Computed values

M'-YTaO4 (010) surface (space group P2/c), 2 O termination above Y by r2SCAN → specific surface energy 0.82 J/m²